{"formula": "Na4Li7Cu3SnTe9", "sg": "C2221", "xc": "HSEsol", "computed band gap [eV]": 1.1}
{"formula": "Ba3Sc2P4", "sg": "R-3m, rhombohedral", "xc": "r2SCAN meta-GGA", "remark": "the magnetic order is undecided", "largest atomic moment [μB]": 0.17, "magnetisation [T]": 0.02, "size of the spin polarisation at Fermi level [%]": 54, "lead of parallel spins over the best other order [meV per magnetic atom]": 0.0}
{"formula": "BeH(BH4)", "sg": "C2221, orthorhombic", "xc": "HSE06 hybrid DFT", "computed least direct gap [eV]": 6.04}
{"formula": "Al2RuVO6", "sg": "P-1, triclinic", "xc": "r2SCAN+U", "remark": "the magnetic order is undecided", "largest atomic moment [μB]": 1.54, "magnetisation [T]": 0.00}